Computed values

SevenNet-0 (machine-learned potential) run on Pt3Ni5Zr [Imm2, no. 44] finished: bulk modulus B = 213 GPa